Calculated properties

We ran r2SCAN+U on CoGaGeO₅ (#2) and found that its volume is 10 Å³/atom. We ran r2SCAN on Na₂OsF₇ (#52) (remark: the magnetic order is undecided) and found that its total magnetic moment per atom is 0.0 Bohr magnetons per atom. We ran r2SCAN+rVV10 on a Na₃LiCd₂Bi₂O(0 1 0) slab (#71) (remark: perhaps lowered by a distortion) and found that its surface energy per unit area is 0.4 J/m². We ran r2SCAN+U on SrLaFeMoO₆ (#11) and found that its total magnetic moment per atom is 0.0 Bohr magnetons per atom. We ran r2SCAN on Fe₂CuGe (#123) and found that its volume is 12 Å³/atom. When Y2ZnAs2Se (R3m) is calculated with r2SCAN+rVV10, the ΔE_f is -1.5 eV per atom. When Er2MnAl3 (R-3m) is calculated with r2SCAN, the ΔE_f is -0.5 eV per atom. When Ta4V12Cr3MnB16 (I4/m) is calculated with r2SCAN, the G-modulus is 220.3 GPa and the Young's modulus is 513 GPa. We ran r2SCAN+rVV10 on Mn₂Zn₃Sb₄ (#8) and found that its largest atomic magnetic moment is 4.22 Bohr magnetons and its absolute value of the spin polarization at E_F is 5 %. We ran r2SCAN on BaMg₂P₂ (#164) and found that its D_calc is 3.28 g/cc, its E_hull (compound itself excluded from the hull) is -116 meV/atom and its atomisation energy per atom is 3.58 eV per atom. We ran r2SCAN+rVV10 on Fe₃TaSe₅ (#4) and found that its ΔE_f is -0.5 eV per atom. When Ca₃LaGaSb₄ (#2) is calculated with r2SCAN, the ΔE_f is -1.1 eV per atom.